First-principles data

* one Zr atom on free-standing graphene with a six-atom hole (one ring) whose 6 rim atoms each carry one H: HSE06+rVV10 on r²SCAN+rVV10 geometries (remark: the same calculation in r2SCAN+rVV10 missed its lab check) transition-state energy for penetration relative to the free atom -1.45 eV, energy change from an adatom on the pristine sheet to the transition state for crossing the sheet 0.56 eV